| formula | symmetry | theory | remark | directional harmonic mean hole mass ⟨1/m_h*⟩⁻¹ [m₀] |
|---|---|---|---|---|
| C2H9N4O4As | Cc, No. 9 | r2SCAN+D3(BJ) | doubtful | 4.291 |